1. Nb14WRh in Cmmm, neutral W-on-Nb antisite (site 3 of 6), 32-atom cell, from the pure elements: PET-OMat-S (machine-learned potential) defect formation enthalpy ΔH$_{f}$ -0.01 eV
2. Sr$_{4}$SbBr$_{5}$ in C2/m, neutral vacancy on the strontium sublattice (next to 4 Br and 2 Sb), 30-atom cell, μ$_{i}$ = μ$_{i}$(pure element): PBEsol+D3(BJ) (remark: doubtful: it includes the strain energy of another functional's geometry) defect formation enthalpy ΔH$_{f}$ 4.52 eV
3. Sn$_{2}$CaS$_{5}$ in Pmmn, neutral interstitial tin, 32-atom cell, μ$_{i}$ = μ$_{i}$(pure element): rVV10 defect formation enthalpy ΔH$_{f}$ -0.52 eV
4. Ga$_{7}$P$_{2}$As$_{2}$Sb$_{3}$ in Cm, neutral gallium-on-arsenic antisite (site 1 of 2), 42-atom cell, μ$_{i}$ = μ$_{i}$(pure element): DFT-PBEsol (remark: doubtful) defect formation enthalpy ΔH$_{f}$ 1.56 eV
5. Zn$_{2}$Cd$_{3}$BeTe$_{6}$ in P1, neutral vacancy on the zinc sublattice (site 2 of 2), 24-atom cell, μ$_{i}$ = μ$_{i}$(pure element): DFT-HSE06 (remark: doubtful: it includes the strain energy of another functional's geometry) defect formation enthalpy ΔH$_{f}$ 3.03 eV
6. TiTa$_{2}$C$_{3}$ in Pmmm, neutral tantalum-on-titanium antisite, 48-atom cell, μ$_{i}$ = μ$_{i}$(pure element): vdW-DF3-opt1 (remark: doubtful: it includes the strain energy of another functional's geometry) defect formation enthalpy ΔH$_{f}$ 0.76 eV
7. Ag$_{2}$CaLi$_{2}$As$_{2}$ in R$\bar{3}$m, neutral arsenic-on-silver antisite, 28-atom cell, μ$_{i}$ = μ$_{i}$(pure element): SevenNet-l3i5 (machine-learned potential) defect formation enthalpy ΔH$_{f}$ 0.85 eV
8. Mn$_{4}$YLaSi$_{4}$ in P4/mmm, neutral silicon-on-manganese antisite, 30-atom cell, μ$_{i}$ = μ$_{i}$(pure element): SevenNet-l3i5 (machine-learned potential) defect formation enthalpy ΔH$_{f}$ 0.61 eV
9. Ni$_{5}$Mn$_{2}$Ge in Pbam, neutral nickel-on-germanium antisite, 32-atom cell, μ$_{i}$ = μ$_{i}$(pure element): DFT-PBEsol defect formation enthalpy ΔH$_{f}$ 0.53 eV
10. Cu$_{2}$Ni$_{9}$Cr in P4/mmm, neutral copper-on-nickel antisite (site 1 of 4), 48-atom cell, μ$_{i}$ = μ$_{i}$(pure element): BEEF-vdW (remark: doubtful: it includes the strain energy of another functional's geometry) defect formation enthalpy ΔH$_{f}$ 0.39 eV
11. CdPb$_{3}$Se$_{3}$Te in R3m, neutral tellurium-on-selenium antisite (site 1 of 3), 32-atom cell, μ$_{i}$ = μ$_{i}$(pure element): DFT-HSE06 (remark: doubtful: it includes the strain energy of another functional's geometry) defect formation enthalpy ΔH$_{f}$ 0.37 eV
12. Ga$_{7}$Cu$_{2}$Y$_{3}$ in R$\bar{3}$m, neutral interstitial boron atom, 48-atom cell, μ$_{i}$ = μ$_{i}$(pure element): DFT (LDA) (remark: doubtful: it includes the strain energy of another functional's geometry) defect formation enthalpy ΔH$_{f}$ 1.88 eV
13. Ti$_{5}$Ge$_{2}$Sb in I4/mcm, neutral vacancy on the germanium sublattice, 32-atom cell, μ$_{i}$ = μ$_{i}$(pure element): r²SCAN+D3(BJ)-ATM defect formation enthalpy ΔH$_{f}$ 3.47 eV
14. Zn$_{7}$S$_{6}$Se in Cm, neutral interstitial sulfur, 28-atom cell, μ$_{i}$ = μ$_{i}$(pure element): DFT-HSE06 (remark: doubtful: it includes the strain energy of another functional's geometry) defect formation enthalpy ΔH$_{f}$ 2.46 eV
15. Mo$_{4}$Ta in I4/mmm, neutral interstitial oxygen atom, 25-atom cell, Ta-rich growth conditions: DFT-HSE06 (remark: doubtful: it includes the strain energy of another functional's geometry) defect formation enthalpy ΔH$_{f}$ -0.48 eV
16. BeCd2Zn5Te8 in R3m, neutral Zn vacancy (site 3 of 5), 48-atom cell, from the pure elements: DFT-r2SCAN defect formation enthalpy ΔH$_{f}$ 2.54 eV